Simulation summary

crystal & symmetry & case & method & vacuum work function [eV] \\
\hline
NiHfGeSi & Pmn2$_{1}$, No. 31 & (100) facet, t$_{film}$ = 7.8 Å & DFT-LDA & 4.44 \\
orthorhombic ruthenium diboride & - & (100) facet, t$_{film}$ = 14.2 Å & GGA-PBEsol & 5.13 \\
L11 CuNi & R$\bar{3}$m, No. 166 & (11$\bar{2}$0) facet, t$_{film}$ = 4.9 Å & RPBE & 3.90 \\
Cu$_{2}$ScN$_{2}$Cl & P$\bar{6}$m2, No. 187 & (11$\bar{2}$0) facet, t$_{film}$ = 7.9 Å & AM05 & 4.47 \\
cobalt monoboride & - & (010)-oriented film, about 11 Å thick, with aluminum in place of the outermost boron & GGA-PBE & 2.88 \\
WMoSi4 & Cmme & (110) surface, 7.9 Å film & rev-vdW-DF2 & 4.99 \\
cuprostibite (dicopper antimonide) & - & (001) facet, t$_{film}$ = 12.3 Å & PBE+D3(BJ) & 4.52 \\
AgSr$_{2}$O$_{4}$ & I4/mmm, No. 139 & (001) facet, t$_{film}$ = 12.5 Å & AM05 & 3.79 \\